- Nd-Mg-Cu compound Nd<sub>2</sub>MgCu<sub>2</sub> (P4/mbm, #127): r2SCAN average Nd Bader charge 1.20 e, average Mg Bader charge 0.74 e, average Cu Bader charge -1.57 e
- strontium lanthanum germanide (Sr<sub>3</sub>La<sub>3</sub>Ge<sub>4</sub>) (Amm2, #38): r2SCAN calculated bandgap energy 0.00 eV
- SrAgSbS3 (P21/m): r²SCAN shifted to the HSE06 gap refractive index at 589 nm approximately along c* 3.10, refractive index at 589 nm in a direction 8° from the a axis 3.24, refractive index n along [010] at λ = 589 nm 3.38
- rhodium zinc germanide (Rh<sub>2</sub>ZnGe) (Fm-3m, #225): r2SCAN ε<sub>2</sub>^inter(0.5 eV) 9.1, ε<sub>2</sub>^inter(0.75 eV) 17, ε<sub>2</sub>^inter(1 eV) 23, ε<sub>2</sub>^inter(1.25 eV) 22, ε<sub>2</sub>^inter(1.5 eV) 17, ε<sub>2</sub>^inter(2 eV) 17
- NiIr3 (R-3m): r2SCAN ρ × λ (worst axis) 6.02 ×10⁻¹⁶ Ω m², degree of spin polarization of the current 1 %
- NaBaCr2F9 (P21/c): r²SCAN+U CBM effective mass 20.00 m_e
- RbGeON (Pca2<sub>1</sub>, #29): r²SCAN shifted to the HSE06 gap E<sub>onset</sub> (direct absorption, α = 1/μm) 4.71 eV, calculated optical absorption onset relative to E<sub>g</sub> 0.42 eV, E<sub>onset</sub> (direct absorption, α = 10/μm) 5.25 eV, coefficient of direct absorption for 589 nm light 0.00 per μm, ideal solar cell efficiency for a 0.5 μm thick absorber with direct absorption only 0.0 %
- scandium nickel silicide (Sc<sub>6</sub>NiSi<sub>2</sub>) (P-62m, #189): r2SCAN density of electronic states at ε<sub>F</sub> 0.66 per eV per atom
- rubidium lead indium chloride (RbPb<sub>2</sub>InCl<sub>8</sub>) (P2/m, #10): r²SCAN+rVV10 volume per atom 30.7 Å³/atom
- Cs2BeSnTe4 (Fddd): r²SCAN+rVV10 mean atoms-in-molecules (AIM) basin volume for Cs 41.7 Å³, mean atoms-in-molecules (AIM) basin volume for Be 3.3 Å³, mean atoms-in-molecules (AIM) basin volume for Sn 24.5 Å³, mean atoms-in-molecules (AIM) basin volume for Te 52.9 Å³
- lanthanum cobalt gallium silicide (La<sub>3</sub>CoGa<sub>3</sub>Si<sub>2</sub>) (P-62m, #189): r2SCAN volume per atom 21.6 Å³/atom
- Zr3Rh2Au3 (P-62m): r2SCAN (remark: metallic, and in good metals electrons carry most of the heat) bulk-to-shear modulus ratio 2.56, longitudinal sound velocity 4.43 km/s, transverse elastic wave velocity v<sub>t</sub> 2.25 km/s, Debye velocity 2.52 km/s, Debye temperature T<sub>D</sub> 284 K, lower limit of lattice thermal conductivity 0.71 W/(m K)